DFT results

Formula	Symmetry	Method	Result
K2PrErS4	#10	r2SCAN+rVV10	mean electron mass 0.58 m_e
MnGa2I2Cl6	C2/m	r2SCAN+U+rVV10	energy of formation -1.2 eV/atom
RuZn3	#139	DFT-r2SCAN	absorption of a small sphere in water (400 to 700 nm) 13 μm²/μm³; absorption of a small sphere in water (700 to 1350 nm) 6.4 μm²/μm³
Pt3Au5	Cmmm	DFT-r2SCAN	interband ε2 (0.5 eV) 47; interband ε2 (0.75 eV) 33; interband ε2 (1 eV) 27; interband ε2 (1.25 eV) 24; interband ε2 (1.5 eV) 21; interband ε2 (2 eV) 17
Ni3Cu13	Amm2	DFT-r2SCAN	nearest neighbours (Ni–Ni) 2.47 Å; nearest neighbours (Ni–Cu) 2.48 Å; nearest neighbours (Cu–Cu) 2.49 Å
Sr2V(PO4)3	C2/c	DFT-r2SCAN	mean electron mass 3.70 m_e
Hf2NbIn	P4/mmm	DFT-r2SCAN	states at the Fermi level 0.83 per eV per atom
CsNa2CuS2	I4/mmm	r2SCAN+rVV10 shifted to the HSE06 gap	refractive index at long wavelengths 1.89; electronic permittivity 3.59; refractive index at 589 nm 1.96; birefringence at long wavelengths 0.130; birefringence at 589 nm 0.149; Abbe number 18
Na2YPaTe4	#10	r2SCAN+rVV10	electrons per atom (filled shells, Y 4d) 1.9; electrons per atom (filled shells, Pa 6d) 2.5; electrons per atom (filled shells, Pa 5f) 1.9; band centre from the Fermi level (filled shells, Pa 5f) -0.83 eV; electrons per atom (filled shells, Te 5s) 1.7; band centre from the Fermi level (filled shells, Te 5s) -11.75 eV
Sc2NbN3	Pnma	DFT-r2SCAN	electrons per atom (filled shells, Sc 3d) 1.5; band centre from the Fermi level (filled shells, Sc 3d) -4.24 eV; electrons per atom (filled shells, Nb 4d) 3.3; band centre from the Fermi level (filled shells, Nb 4d) -4.22 eV; electrons per atom (filled shells, N 2p) 4.2; band centre from the Fermi level (filled shells, N 2p) -4.81 eV
Ti2AgAu	Pmma	DFT-r2SCAN	reflectance (450 nm) 45 %; reflectance (550 nm) 62 %; reflectance (633 nm) 64 %; reflectance (650 nm) 64 %
Zr3BP	Cmcm	DFT-r2SCAN	electrons per atom (filled shells, Zr 4d) 3.0; band centre from the Fermi level (filled shells, Zr 4d) -1.96 eV; electrons per atom (filled shells, B 2p) 2.5; band centre from the Fermi level (filled shells, B 2p) -1.90 eV; electrons per atom (filled shells, P 3p) 3.8; band centre from the Fermi level (filled shells, P 3p) -3.66 eV